Calculated properties

Calculations on rocksalt potassium chloride(0 0 1) (space group Fm$\bar{3}$m) (film 18.7 angstroms in thickness) with r²SCAN+D3(BJ) yield an IP of 6.56 eV. In experiments on KCl (Fm-3m), the ionisation energy is 8.72 eV (photoelectric threshold).
With DFT (LDA), we obtain for NiCoSi$_{4}$ (space group P4/mmm) (with -1% equibiaxial strain applied parallel to (001)) a mean density of states in a window of roughly ±0.4 eV centred on E$_{F}$ of 0.180 states/eV per atom.
With DFT (r2SCAN), we obtain for WSn$_{3}$O$_{8}$ (space group Immm) (remark: doubtful: the cell and its end members may not have kept one structure) a mixing enthalpy with respect to P42/mnm SnO$_{2}$ and P42/mnm WO$_{2}$ of 69.73 meV/atom.
Calculations on the (100) surface of ZrNiGe2 (space group Pmn21) (7.8 Å film) with DFT (PBEsol) yield a mean density of states in a window of roughly ±0.2 eV centred on E$_{F}$ of 0.464 states/eV per atom.
With PET-OMAD-S+D3(BJ) (machine-learned potential), we obtain for a 2D sheet of ZrHfSe$_{4}$ (space group C2/m) (2 ML) a cleavage energy E$_{cl}$ of 0.78 J/m2.
With DFT (PBE), we obtain for TaMo (space group Cmmm) a mean atomic volume of 16.9 Å³/atom.
With DFT (PBEsol), we obtain for rhombohedral lithium niobate(11$\bar{2}$0) (space group R3c) (film 7.7 angstroms in thickness) an IP of 7.21 eV.
With DFT (PBEsol), we obtain for an In atom occupying a Sn lattice site in SnSi$_{2}$O$_{6}$ (space group C2) (1 out of 4) a ΔE$_{sub}$ of 2.39 eV.
Calculations on a 2D sheet of ZrHfS$_{4}$ (space group P2/m) (layer count 1) with PBE+D3(BJ) yield a cleavage energy E$_{cl}$ of 0.40 J/m2.
With DFT (PBEsol), we obtain for PbMg$_{5}$ (space group P$\bar{6}$2m) (remark: doubtful) a mean density of states in a window of roughly ±0.2 eV centred on E$_{F}$ of 0.451 states/eV per atom.
Calculations on GeSi5 (space group P21/m) with DFT (PBEsol) yield a mean atomic volume of 20.6 Å³/atom.
Calculations on a 2D sheet of Cr$_{2}$AsPS$_{8}$ with DFT (r2SCAN) yield an E$_{vac}$ − E$_{CBM}$ of 5.33 eV.
Calculations on a Zn atom occupying a Co lattice site in CaF2-type cobalt disilicide (1 out of 8) with MACE-MPA-0 (machine-learned potential) yield a ΔE$_{sub}$ of 3.22 eV.
Calculations on the (11-20) surface of ScAlAs2 (space group R-3m) (3.8 Å film) with DFT (PBE) yield an IP of 4.81 eV.
With DFT (r2SCAN), we obtain for the (100) surface of HfSnO4 (space group Cmmm) (10.2 Å film) an average nearest-neighbor distance of 2.016 Å, a film thickness measured between the outermost atomic centers of 9.314 Å and a shortest interatomic distance of 1.957 Å.
With DFT (PBEsol), we obtain for α-bismuth(11$\bar{2}$0) (film 11.3 angstroms in thickness) a WF of 4.27 eV. In experiments on Bi (rhombohedral, R-3m), the work function is 4.4 eV (photoelectric).
Calculations on the (10-10) surface of WN (space group P63mc) (10.1 Å film) with optB86b-vdW yield a WF of 5.10 eV. Experiment gives WN (phase not stated) a work function of 5 eV (capacitor top electrode material).
With DFT (PBEsol), we obtain for a neutral potassium vacancy in KMnO₂ (space group Pnma) (calculated in a cell of 32 atoms) a M$_{tot}$ per cell of 1 Bohr magnetons and a max. atomic spin moment m$_{s}$ of 2.994 Bohr magnetons.
Calculations on ZnPtY(1 1 0) (space group I4mm) (film 12.4 angstroms in thickness) with DFT (PBEsol) yield a specific surface energy of 0.96 J/m2.
Calculations on InZnScO$_{4}$(11$\bar{2}$0) (space group R3m) (film 5.2 angstroms in thickness) with DFT (PBEsol) yield an IP of 5.31 eV.
Calculations on NiCoAs$_{2}$(11$\bar{2}$0) (space group P$\bar{3}$m1) (film 7.2 angstroms in thickness) with DFT (PBE) yield a specific surface energy of 0.98 J/m2.
Calculations on GeSi$_{4}$(1 0 0) (space group C2/m) (H-capped slab of thickness 16.9 Å) with HSE06@PBE yield a theoretical direct gap E$_{g}$,dir of 1.554 eV.
Calculations on Hg3BiSbS2Cl8 (space group Cm) with r²SCAN+D3(BJ) yield a transverse sound velocity v$_{t}$ of the polycrystalline aggregate of 1.457 km/s and a Debye temperature derived from elastic moduli of 162.8 K.
Calculations on VTaMgO$_{6}$ (space group Amm2) with DFT (PBE) (remark: doubtful: the cell isn't fully relaxed) yield a theoretical E$_{gap}$ of 1.83 eV.